Calculated properties

| formula | space group | system | functional | density of electronic states g(E) within roughly 0.4 eV on either side of the Fermi level [states/eV per atom] |
|---|---|---|---|---|
| Ca₂Pt₃ZnSi₄ | No. 115 | neutral zinc on the silicon site (site 3 of 3), periodic cell with 40 atoms | DFT-r2SCAN | 0.361 |
| NiCu15 | P-6m2 | neutral H interstitial, 48-atom cell | BEEF-vdW | 0.328 |